DFT results

Q: What does r2SCAN+U give for Na3Sc3CrO8 (R-3m)?
A: The mean Bader charge (Na) is 0.87 e, the mean Bader charge (Sc) is 2.06 e, the mean Bader charge (Cr) is 2.05 e and the mean Bader charge (O) is -1.35 e.

Q: What does r2SCAN give for Pd8Ga2Sn (Immm)?
A: The mean Bader charge (Pd) is -0.27 e, the mean Bader charge (Ga) is 0.65 e and the mean Bader charge (Sn) is 0.88 e.

Q: What does r2SCAN give for CeIr2P2 (P4/nmm)?
A: The mean Bader charge (Ce) is 1.61 e, the mean Bader charge (Ir) is -0.60 e and the mean Bader charge (P) is -0.21 e.

Q: What does r2SCAN give for RhPdAs (F-43m)?
A: The mean Bader charge (Rh) is -0.08 e, the mean Bader charge (Pd) is -0.08 e and the mean Bader charge (As) is 0.16 e.

Q: What does r2SCAN give for tongbaite (chrome carbide)?
A: The mean Bader charge (Cr) is 1.00 e and the mean Bader charge (C) is -1.51 e.

Q: What does r2SCAN give for Mg2PdF8 (C2/m)?
A: The mean Bader charge (Mg) is 1.80 e, the mean Bader charge (Pd) is 1.95 e and the mean Bader charge (F) is -0.70 e.

Task: estimate the r2SCAN result for Fe2Rh5ZnB2 (P4/mbm).
Answer: mean Bader charge (Fe) 0.84 e, mean Bader charge (Rh) -0.44 e, mean Bader charge (Zn) 0.34 e and mean Bader charge (B) 0.10 e

Task: estimate the r2SCAN+U result for Ba2EuPuO6 (P21/c).
Answer: mean Bader charge (Ba) 1.57 e, mean Bader charge (Eu) 2.05 e, mean Bader charge (Pu) 2.56 e and mean Bader charge (O) -1.29 e

Task: estimate the r2SCAN result for TiNiGe (Pnma).
Answer: mean Bader charge (Ti) 1.41 e, mean Bader charge (Ni) -0.48 e and mean Bader charge (Ge) -0.93 e

Task: estimate the r2SCAN+rVV10 result for KHg(CN)2Cl·H2O (Pnma).
Answer: mean Bader charge (K) 0.89 e, mean Bader charge (Hg) 0.87 e, mean Bader charge (C) 0.89 e, mean Bader charge (O) -1.22 e, mean Bader charge (N) -1.41 e and mean Bader charge (H) 0.59 e

Task: estimate the r2SCAN+rVV10 result for La(NO3)3 (P21/c).
Answer: mean Bader charge (La) 2.30 e, mean Bader charge (N) 0.90 e and mean Bader charge (O) -0.56 e

Task: estimate the r2SCAN result for Sc2Si (Pnma).
Answer: mean Bader charge (Sc) 1.31 e and mean Bader charge (Si) -2.62 e

Q: What does r2SCAN give for La3Pd3In2Sn (Amm2)?
A: The mean Bader charge (La) is 1.44 e, the mean Bader charge (Pd) is -1.19 e, the mean Bader charge (In) is -0.17 e and the mean Bader charge (Sn) is -0.40 e.

Task: estimate the r2SCAN+rVV10 result for C7H12AgNO3S (C2).
Answer: mean Bader charge (Ag) 0.56 e, mean Bader charge (C) 0.48 e, mean Bader charge (O) -1.26 e, mean Bader charge (N) -1.31 e, mean Bader charge (H) 0.09 e and mean Bader charge (S) 0.06 e

Task: estimate the r2SCAN result for Nb2FePt (P4/mmm).
Answer: mean Bader charge (Nb) 0.90 e, mean Bader charge (Fe) -0.68 e and mean Bader charge (Pt) -1.12 e

Q: What does r2SCAN give for CrNi2Ir2 (Immm)?
A: The mean Bader charge (Cr) is 1.02 e, the mean Bader charge (Ni) is 0.15 e and the mean Bader charge (Ir) is -0.66 e.